Computed values

| Compound | Space group | Functional | Result |
|---|---|---|---|
| Sr2Cu4AgSb3 | P-4m2 | r2SCAN | absorptive part of the interband relative permittivity at 0.5 eV 23; absorptive part of the interband relative permittivity at 0.75 eV 12; absorptive part of the interband relative permittivity at 1 eV 15; absorptive part of the interband relative permittivity at 1.25 eV 17; absorptive part of the interband relative permittivity at 1.5 eV 13; absorptive part of the interband relative permittivity at 2 eV 16 |
| GaAtCl | C2/m | r²SCAN+rVV10 | average electron effective mass 0.36 m_e |
| Mn₂AsPO₇ | Cm, monoclinic | HSE06 | max. abs. magnetic moment per Mn atom (within atomic spheres) 4.22 μ_B |
| KLiSnF6 | P-31c | r2SCAN | formation enthalpy -2.98 eV atom⁻¹ |